According to transition-state theory on r²SCAN+rVV10, the reaction (O)2AlEt* + H2O → (O)2Al(OH)* + C2H6 (co-reactant's ligand exchange; following O-H* + AlEt3 → O-AlEt2* + C2H6 and then O-H* + O-AlEt2* → (O)2AlEt* + C2H6; the grafted Al is bonded to two O and one OH of the surface) on hydroxyl-terminated α-Al2O3(0001), 15.3 bridging OH per nm² (1.37 nm² surface cell) (remark: this method missed its lab check on barriers) has a log10 of the rate of crossing the barrier in s⁻¹ (from the gas at 1 Torr, per free site, 100 °C) of -1.9, a log10 of the rate of crossing the barrier in s⁻¹ (from the gas at 1 Torr, per free site, 200 °C) of -1.0, a log10 of the rate of crossing the barrier in s⁻¹ (from the gas at 1 Torr, per free site, 300 °C) of -0.3, a log10 of the rate of crossing the barrier in s⁻¹ (from the gas at 1 Torr, per free site, 400 °C) of 0.2, a log10 of the rate constant of crossing the barrier in s⁻¹ (from the adsorbed state, 100 °C) of 0.2 and a log10 of the rate constant of crossing the barrier in s⁻¹ (from the adsorbed state, 200 °C) of 2.9.
According to RPBE, Ni at the coincidence boundary between Ru (0001) and TiN (001) (area per solute 1.01 nm², supercell with 16:11 surface cells, rotation angle 4.3°, in-plane strains in TiN of 3.1% and -0.2%) (remark: the same calculation in r2SCAN missed its lab check; an idealized interface, with no sites tried inside the TiN) has a Rice-Wang change in the work of separation per solute atom (negative if embrittling) (solute on the TiN fracture surface) of 2.52 eV.
At the ωB97M-V//ωB97X-D3(BJ) level, the gas-phase dissociative ionization e⁻ + GaMe2(hmds) → GaMe2 + hmds⁺ (rearranged) + 2 e⁻ (hmds: bis(trimethylsilyl)amido) (remark: not checked against measurements) shows a thermochemical threshold energy at 0 K of 9.71 eV.
At the DD-r²SCAN level, a Ti dopant on a Cd site in zinc-blende cadmium(II) telluride (space group No. 216) (charge-state-specific ground-state geometry) (remark: not checked against measurements) shows a relaxation volume (charge +1, Fermi level at the valence band top) of 0.0 Å³, a relaxation volume (charge +1, Fermi level at the conduction band bottom) of 13.4 Å³, a slope of the formation energy with tensile biaxial strain in the (001) plane (charge +1, Fermi level at the valence band top, minimum over orientations) of -4 meV/%, a slope of the formation energy with tensile biaxial strain in the (001) plane (charge +1, Fermi level at the valence band top, maximum over orientations) of 2 meV/%, a slope of the formation energy with tensile strain under uniaxial stress along [110] (charge +1, Fermi level at the valence band top, minimum over orientations) of -2 meV/% and a slope of the formation energy with tensile strain under uniaxial stress along [110] (charge +1, Fermi level at the valence band top, maximum over orientations) of 1 meV/%.
According to r²SCAN+rVV10, the etch step (*N)2(*NH)SiCl + H2O(g) → (*N)2(*NH)Si(OH) + HCl(g) (H2O replacing Cl) on NH2/NH-terminated β-Si3N4(0001) (6.0 NH2/nm², 6.0 NH/nm²) (1.50 nm² surface cell) (remark: the saddle may be that of another motion) has a change in the cell's outward dipole (at the transition state, from the surface before the step) of -0.56 e Å.
According to r²SCAN+rVV10//rev-vdW-DF2, the decomposition of surface-bound N2H4 to surface-bound NH2NH and H on Rh(111) with 3.0 coadsorbed PF3 per nm² (surface cell area 1.01 nm²) (remark: the same calculation in rev-vdW-DF2 missed its lab check on clean surfaces' barriers; the slab's lower magnetic state isn't used) has an activation barrier from the adsorbed reactant of 1.00 eV, a reverse activation barrier from the separately adsorbed products of 1.38 eV and an energy of the transition state less that on the clean surface, both relative to the gas of -0.12 eV.
At the PBEsol on HSE06 geometries level, the Cl–Ga complex (Cl(C)–Ga(Si)) in 4H-carborundum (4H polytype, charge -1, spin 1/2, on the hexagonal site of C and the hexagonal site of Si, about C1 symmetry, nucleus: Ga with 3 C at 1.93 to 1.94 Å and 1 Cl at 2.32 Å, part of the defect, 3.83 Å from the atom with the most spin) (remark: the isotropic part lacks core polarization) shows an isotropic ⁶⁹Ga hyperfine coupling a of -0.45 MHz and an axial ⁶⁹Ga hyperfine coupling b (A∥ = a + 2b) of 0.05 MHz.
At the PBEsol on HSE06 geometries level, O on N's site next to a vacancy of B in BN (space group F-43m) (charge 0, spin 1, about C3v symmetry, nucleus: B with 4 N at 1.56 Å, 2.89 Å from the atom with the most spin, mean of 3 alike) shows an isotropic ¹¹B hyperfine coupling a of -0.98 MHz, an axial ¹¹B hyperfine coupling b (A∥ = a + 2b) of 0.34 MHz, a quadrupole coupling eQVzz/h of ¹¹B of -0.04 MHz and a net spin on the atom (in its Voronoi cell) of -0.001 electrons.